Calculated properties

* wurtzite SiGe (P63mc): DFT (LDA) electron band mass 0.27 m0
* trigonal GeSiO₄ (#150), under 3 GPa: SCAN electron band mass 0.55 m0
* KLaZr2O6 (Amm2): DFT-PBE (remark: doubtful) electron band mass 0.83 m0
* orthorhombic MnSe (#36): DFT-PBEsol (remark: doubtful) electron band mass 2.01 m0
* Sc7InN8 (C2/m), +0.75% uniaxial strain along [010]: DFT-PBE electron band mass 0.29 m0
* trigonal K₃NaSe₂O₈, uniaxially strained by +1.5% along [11̄00]: DFT-r2SCAN electron band mass 0.56 m0
* β-quartz SiO₂, uniaxially strained by +1% along [0001]: PBE+D3 electron band mass 0.53 m0; vs experiment: SiO2 (amorphous): electron mass 0.5 m_e (film, tunnelling effective mass, thermally grown thin oxide, Fowler-Nordheim tunnelling)
* trigonal SnSiSSe₃ (#156): rev-vdW-DF2 electron band mass 0.35 m0
* BeGeAs2 (I-42d): DFT-r2SCAN electron band mass 0.32 m0
* tetragonal MgSn₃O₄ (#99): DFT (LDA) electron band mass 0.44 m0
* orthorhombic KVSO₆ (#19), applied [100]–[010] shear of +1.8%: DFT (LDA) electron band mass 1.84 m0
* MgZn2O3 (Imm2), at 10 GPa: mBJ electron band mass 0.39 m0